Calculated properties

r²SCAN gives Na4HClBr2 in P2/m a me* of 0.58 m0.
r2SCAN+D3(BJ) predicts that HfPt2S6 in R-3 has a me* of 1.06 m0.